First-principles data

compound; space group; method; E_form [eV per atom]
Ca2AgIn; Fm-3m; OFR2; -0.37
monoclinic Ga₃In₂P₄Sb; Cm, No. 8; N12; -0.25